Calculated properties

polar orthorhombic (Pca21) ZrO2 with Sr on 3.12% of the cation sites and Nb on 6.25% of the cation sites, stress-free, one quasi-random Zr29Nb2SrO64 cell, single domain, axis 1 the long one and 3 along the polarization as counted from fluorite; DFT-HSE06 (remark: not checked against measurements); elastic stiffness coefficient c44 (Voigt notation): 85 GPa; elastic stiffness coefficient c55 (Voigt notation): 76 GPa; elastic stiffness coefficient c66 (Voigt notation): 115 GPa
(Na, In)-codoped w-ZnO with Na on 25% and In on 25% of cation sites, stress-free, one quasi-random Zn24Na12In12O48 cell, single domain; DFT-r2SCAN (remark: the same calculation in r2SCAN+rVV10 missed its lab check; uncertain, as one strain is very soft; functionals disagree widely); piezoelectric charge constant d33: 178.2 pm/V
gaseous FeF(CO)4, name: tetracarbonylfluoroiron; G0W0@ωB97X-D3(BJ)//ωB97X-D3(BJ) (remark: not checked against measurements); BE of occupied level 7 (levels counted from the highest, degeneracies grouped): 12.1 eV; BE of occupied level 8 (levels counted from the highest, degeneracies grouped): 12.1 eV; BE of occupied level 9 (levels counted from the highest, degeneracies grouped): 12.1 eV; BE of occupied level 10 (levels counted from the highest, degeneracies grouped): 12.7 eV; BE of occupied level 11 (levels counted from the highest, degeneracies grouped): 15.3 eV; BE of occupied level 12 (levels counted from the highest, degeneracies grouped): 15.4 eV
C on Si's site near the interface of SiO2 on 4H-SiC(11-20), 0.9 Å into the 4H-SiC from interface 1, at a site bonded to 3 C + 1 O; TASK (remark: one site in one model; the same calculation in HSE06 missed its lab check); effective correlation energy U (negative for negative-U behavior), charge state +1: 0.56 eV; effective correlation energy U (negative for negative-U behavior), charge state 0: 3.05 eV; effective correlation energy U (negative for negative-U behavior), charge state -1: 0.51 eV
amorphous Ga-Zn oxide (Ga:Zn = 1:5), O atom (of a hydroxyl; neighbours Ga at 1.84 Å (which has 4 O), Zn at 2.03 Å (4 O); H at 0.987 Å; 0.99 Å from the defect) at interstitial H (charge +1; as a hydroxyl; nearest metals Zn at 2.3 Å, Zn at 2.4 Å, Zn at 2.4 Å, Ga at 2.6 Å and Zn at 3.1 Å), 1 eV broadening, energy scale calibrated to ZnO's measured peak; r²SCAN with a full core hole (remark: such values missed their lab check; a learned potential made the glass; includes a lasting rearrangement of the glass); photon energy at which the O K-edge absorption cross section first reaches 0.25 Mb: 533.82 eV; E_centroid (O K-edge XAS, 528–548 eV): 539.75 eV; photon energy at the only peak of the oxygen K-edge X-ray absorption spectrum: 539.5 eV
antiferrodistortive STO, Au incorporated on the Ti sublattice (AuTi), charge -2, spin 1/2, about C1 symmetry, nucleus: Ti with 6 O at 1.81 to 2.03 Å, 3.92 Å from the atom with the most spin; DFT-HSE06 (remark: this charge is never the stable one; some of the distortion may be the host's own); ∫(ρ↑ − ρ↓) dV over the atom's Voronoi cell: 0.024 electrons; integrated s spin density inside the atomic PAW sphere: 0.002 electrons; PAW-sphere p spin population of the atom: 0.003 electrons; Nd↑ − Nd↓ in the atom's PAW sphere: 0.025 electrons
bare (1̄11) surface of monoclinic ZrO₂, surface Zr atom (bonded to 6 O and H; 1.1 Å below the adsorbate-free surface's top heavy atom) beside intact adsorbed SiH3(NiPr2), coverage 0.75 per nm²; r²SCAN on r²SCAN+rVV10 geometries; ground-state Bader charge of Zr: 2.62 e; Q_Bader of Zr (final state, incl. core-hole charge): 2.64 e
hydroxylated α-cristobalite SiO₂(101) (single silanols, 4.9 OH/nm²), reaction O-AlMe2* + AcOH → O-AlMe(OAc)* + CH4 (co-reactant's ligand exchange; following O-H* + AlMe3 → O-AlMe2* + CH4; the grafted Al is bonded to one O and one OH of the surface), 1.63 nm² cell; HSE06-D3(BJ)//r²SCAN+rVV10; computed gap between the highest occupied and lowest unoccupied levels of the unreacted thin slab (surface states included): 5.94 eV; highest occupied level of the slab relative to the vacuum level before the reaction: -7.31 eV; position of the initial slab's lowest empty electronic state relative to E_vac: -1.37 eV; computed gap between the highest occupied and lowest unoccupied levels of the thin slab at the transition state (surface states included): 6.03 eV; computed post-reaction bandgap of the thin slab with surface states included and any volatile product desorbed: 6.57 eV; E_HOMO − E_vac of the slab after the reaction step with any gaseous product removed: -7.78 eV